{"formula": "CrTaN₂", "sg": "#44", "xc": "optB88-vdW", "density of states within about 0.2 eV of the Fermi energy [states/eV per atom]": 0.581, "mean magnitude of the group velocity on the Fermi surface [10⁵ m/s]": 2.607}
{"formula": "TaGe", "sg": "#6", "xc": "GGA-PBE", "density of states within about 0.4 eV of the Fermi energy [states/eV per atom]": 0.550}
{"formula": "PbSi₇C₈", "sg": "#156", "xc": "GGA-PBEsol", "atomic volume [Å³ per atom]": 11}
{"formula": "corundum V₂O₃", "xc": "GGA-PBE", "max. atomic spin moment ms [μ_B]": 0.921, "measured": "ordered moment = 1.2 μB (for V)"}
{"formula": "Na2NCl", "sg": "P-6m2", "xc": "PET-MAD-S 1.6 (machine-learned potential)", "atomic volume [Å³ per atom]": 19}
{"formula": "NbO₂", "sg": "#136", "case": "at the lattice parameters of VO₂", "xc": "GGA-PBEsol", "density of states within about 0.2 eV of the Fermi energy [states/eV per atom]": 0.494}
{"formula": "GeSiC2", "sg": "P-4m2", "xc": "MS2", "theoretical direct band gap [eV]": 2.056}
{"formula": "Zn₂Mg₂S₃Se", "sg": "#156", "case": "(101̄0) biaxial strain, ε = +1.6%", "xc": "BLYP+D3", "conduction-band effective mass [m0]": 0.20}